DFT results

When an O atom (neighbours Ga at 1.83 Å (which has 4 O), Zn at 1.92 Å (4 O), In at 2.17 Å (5 O), In at 2.63 Å (6 O); 2.9 Å from the defect) at an O vacancy (charge +2; the missing O was bonded to 2 In and 1 Ga; nearest metals In at 2.3 Å, Ga at 2.4 Å, In at 2.4 Å, In at 2.7 Å and Ga at 3.5 Å) in a-In–Ga–Zn–O with cation ratio In:Ga:Zn = 2:1:1 is calculated with r2SCAN meta-GGA (remark: not checked against measurements; a learned potential made the glass; includes a lasting rearrangement of the glass; without the cell's charged background, about 0.2 eV higher per unit of positive charge; with the core hole its sign may differ), the initial-state O 1s core-level binding energy shift relative to the O average in the defect-free film is 0.36 eV and the O 1s binding energy shift without final-state effects, relative to the same atom in the absence of the defect is 0.57 eV.
When an O atom (of a hydroxyl; neighbours Ga at 2.00 Å (which has 5 O), Zn at 2.04 Å (5 O), In at 2.31 Å (5 O); H at 0.972 Å; 0.97 Å from the defect) at interstitial H (charge -1; as a hydroxyl; nearest metals Ga at 2.3 Å, Ga at 2.4 Å, Zn at 2.4 Å, In at 2.6 Å and Zn at 2.7 Å) in amorphous InGaZnO4 is calculated with r2SCAN meta-GGA (remark: not checked against measurements; a learned potential made the glass; it may ionize in a larger cell; metals trap two of the electrons, and in HSE06 such forms are almost never as stable as charge +1; includes a lasting rearrangement of the glass; without the cell's charged background, about 0.2 eV higher per unit of positive charge; with the core hole its sign may differ), the initial-state O 1s core-level binding energy shift relative to the O average in the defect-free film is 0.48 eV and the O 1s binding energy shift without final-state effects, relative to the same atom in the absence of the defect is 1.06 eV.
When an O atom (bonded to 4 Ga; to 3 Ga without the defect; 3.07 Å from the defect) at an O vacancy holding one H (charge -1; as H on metal; the missing O was bonded to 3 Ga; nearest metals Ga at 1.1 Å, Ga at 1.6 Å, Ga at 2.5 Å, Ga at 3.1 Å and Ga at 3.4 Å) in amorphous Ga2O3 (a-Ga2O3) is calculated with r2SCAN meta-GGA (remark: not checked against measurements; a learned potential made the glass; metals trap two of the electrons, and in HSE06 such forms are almost never as stable as charge +1; without the cell's charged background, about 0.2 eV higher per unit of positive charge; with the core hole its sign may differ), the initial-state O 1s core-level binding energy shift relative to the O average in the defect-free film is 0.57 eV and the O 1s binding energy shift without final-state effects, relative to the same atom in the absence of the defect is 0.48 eV.
We ran r2SCAN meta-GGA on an O atom (bonded to 2 In and 2 Zn; 2.74 Å from the defect) at an O vacancy holding one H (charge -1; as H on metal; the missing O was bonded to 3 In; nearest metals In at 1.9 Å, In at 2.2 Å, In at 2.4 Å, In at 2.5 Å and Ga at 3.6 Å) in a-In–Ga–Zn–O with cation ratio In:Ga:Zn = 5:1:6 (remark: not checked against measurements; a learned potential made the glass; it may ionize in a larger cell; metals trap two of the electrons, and in HSE06 such forms are almost never as stable as charge +1; includes a lasting rearrangement of the glass; without the cell's charged background, about 0.2 eV higher per unit of positive charge; with the core hole its sign may differ) and found that its initial-state O 1s core-level binding energy shift relative to the O average in the defect-free film is -0.13 eV and its O 1s binding energy shift without final-state effects, relative to the same atom in the absence of the defect is 0.08 eV.
When an O atom (neighbours Ga at 1.82 Å (which has 4 O), Ga at 1.88 Å (3 O), Zn at 1.94 Å (4 O); 2.79 Å from the defect) at an O vacancy holding one H (charge +1; as H on metal; the missing O was bonded to 2 Ga and 2 Zn; nearest metals Ga at 1.8 Å, Ga at 2.3 Å, Zn at 2.3 Å, Zn at 2.5 Å and Zn at 3.2 Å) in amorphous In-Ga-Zn oxide (In:Ga:Zn = 1:3:6) is calculated with r2SCAN meta-GGA (remark: not checked against measurements; a learned potential made the glass; without the cell's charged background, about 0.2 eV higher per unit of positive charge; with the core hole its sign may differ), the initial-state O 1s core-level binding energy shift relative to the O average in the defect-free film is 0.28 eV and the O 1s binding energy shift without final-state effects, relative to the same atom in the absence of the defect is -0.76 eV.
When an O atom (bonded to 1 Ga and 2 Zn; 3.66 Å from the defect) at interstitial H (charge -1; as a hydroxyl; nearest metals Zn at 2.3 Å, Zn at 2.4 Å, Ga at 2.6 Å, Ga at 2.6 Å and Ga at 2.9 Å) in amorphous Ga-Zn oxide (Ga:Zn = 1:2) is calculated with r2SCAN meta-GGA (remark: not checked against measurements; a learned potential made the glass; metals trap two of the electrons, and in HSE06 such forms are almost never as stable as charge +1; without the cell's charged background, about 0.2 eV higher per unit of positive charge; with the core hole its sign may differ), the initial-state O 1s core-level binding energy shift relative to the O average in the defect-free film is -0.40 eV and the O 1s binding energy shift without final-state effects, relative to the same atom in the absence of the defect is -0.01 eV.
We ran r2SCAN meta-GGA on an O atom (bonded to 2 In and 2 Zn; 3.45 Å from the defect) at interstitial H (charge -1; as a hydroxyl; nearest metals Zn at 2.6 Å, In at 2.7 Å, In at 2.8 Å, Zn at 2.9 Å and Zn at 2.9 Å) in amorphous indium zinc oxide with an atomic In:Zn ratio of 1:3 (remark: not checked against measurements; a learned potential made the glass; it may ionize in a larger cell; metals trap two of the electrons, and in HSE06 such forms are almost never as stable as charge +1; without the cell's charged background, about 0.2 eV higher per unit of positive charge; with the core hole its sign may differ) and found that its initial-state O 1s core-level binding energy shift relative to the O average in the defect-free film is 0.16 eV and its O 1s binding energy shift without final-state effects, relative to the same atom in the absence of the defect is -0.05 eV.
We ran r2SCAN meta-GGA on an O atom (bonded to 3 Ga; 3.79 Å from the defect) (the 3rd highest in shift of 3 such) at interstitial H (charge -1; as a hydroxyl; nearest metals Ga at 2.4 Å, In at 2.4 Å, Ga at 2.6 Å, Ga at 2.7 Å and Ga at 3.3 Å) in amorphous In-Ga-Zn oxide (In:Ga:Zn = 1:4:1) (remark: not checked against measurements; a learned potential made the glass; metals trap two of the electrons, and in HSE06 such forms are almost never as stable as charge +1; includes a lasting rearrangement of the glass; without the cell's charged background, about 0.2 eV higher per unit of positive charge; with the core hole its sign may differ) and found that its initial-state O 1s core-level binding energy shift relative to the O average in the defect-free film is -0.62 eV and its O 1s binding energy shift without final-state effects, relative to the same atom in the absence of the defect is -1.04 eV.
We ran r2SCAN meta-GGA on an O atom (bonded to 2 In and 1 Ga; 2.77 Å from the defect) at an O vacancy (charge +2; the missing O was bonded to 3 In; nearest metals In at 2.3 Å, In at 2.4 Å, In at 2.7 Å, Ga at 3.0 Å and Zn at 3.1 Å) in a-In–Ga–Zn–O with cation ratio In:Ga:Zn = 4:2:3 (remark: not checked against measurements; a learned potential made the glass; includes a lasting rearrangement of the glass; without the cell's charged background, about 0.2 eV higher per unit of positive charge; with the core hole its sign may differ) and found that its initial-state O 1s core-level binding energy shift relative to the O average in the defect-free film is -0.09 eV and its O 1s binding energy shift without final-state effects, relative to the same atom in the absence of the defect is 0.31 eV.
We ran r2SCAN meta-GGA on an O atom (bonded to 1 Ga and 3 Zn; 3.99 Å from the defect) at an O vacancy (charge 0; the missing O was bonded to 4 Zn; nearest metals Zn at 1.7 Å, Zn at 1.8 Å, Zn at 2.0 Å, Zn at 2.1 Å and Zn at 2.8 Å) in a-In–Ga–Zn–O with cation ratio In:Ga:Zn = 1:1:4 (remark: not checked against measurements; a learned potential made the glass; with the core hole its sign may differ) and found that its initial-state O 1s core-level binding energy shift relative to the O average in the defect-free film is 0.69 eV and its O 1s binding energy shift without final-state effects, relative to the same atom in the absence of the defect is 0.04 eV.
When an O atom (bonded to 1 In, 2 Ga and 1 Zn; to 2 Ga and 1 Zn without the defect; 3.64 Å from the defect) at an O vacancy (charge +2; the missing O was bonded to 1 In and 2 Ga; nearest metals Ga at 2.3 Å, In at 2.3 Å, Ga at 2.8 Å, Ga at 3.2 Å and Ga at 3.2 Å) in a-In–Ga–Zn–O with cation ratio In:Ga:Zn = 1:3:2 is calculated with r2SCAN meta-GGA (remark: not checked against measurements; a learned potential made the glass; without the cell's charged background, about 0.2 eV higher per unit of positive charge; with the core hole its sign may differ), the initial-state O 1s core-level binding energy shift relative to the O average in the defect-free film is 0.64 eV and the O 1s binding energy shift without final-state effects, relative to the same atom in the absence of the defect is 0.19 eV.
We ran r2SCAN meta-GGA on an O atom (bonded to 1 In and 2 Ga; 2.89 Å from the defect) at an O vacancy (charge +2; the missing O was bonded to 2 Ga and 1 Zn; nearest metals Zn at 2.2 Å, Ga at 2.3 Å, Ga at 2.3 Å, Ga at 3.0 Å and Ga at 3.2 Å) in a-In–Ga–Zn–O with cation ratio In:Ga:Zn = 1:2:1 (remark: not checked against measurements; a learned potential made the glass; without the cell's charged background, about 0.2 eV higher per unit of positive charge; with the core hole its sign may differ) and found that its initial-state O 1s core-level binding energy shift relative to the O average in the defect-free film is 0.76 eV and its O 1s binding energy shift without final-state effects, relative to the same atom in the absence of the defect is 0.43 eV.